Calculated properties

We ran PET-MAD-S 1.6 (machine-learned potential) on ordered Sc₀.₆₂₅Al₀.₃₇₅N (P4mm) and found that its shear modulus (VRH average) is 175.7 GPa, its Young's modulus (Voigt–Reuss–Hill average) is 412.5 GPa, its elastic tensor component C11 is 400.1 GPa, its elastic tensor component C12 is 104.8 GPa, its elastic tensor component C13 is 113.6 GPa and its elastic tensor component C33 is 433.7 GPa.
When Sr2Fe2OSe2F2 (I4/mmm) (at 4 GPa) is calculated with PBEsol+SOC, the calculated energy gap is 0.00 eV.